Compound; Symmetry; Case; Theory; Result
antiperovskite AlCLa₃; -; biaxially strained by -3% in the (001) plane; PET-MAD-S 1.6 (machine-learned potential); "elastic strain energy 25.33 meV per atom; average in-plane stress (tensile positive) -5.172 GPa"
TiZrSi2O8; I-4m2; on the lattice of HfZrSi2O8; DFT-PBEsol; "average distance from each atom to its closest neighbor 1.724 Å; average Ti-site bond length (8 nearest neighbors) 2.150 Å"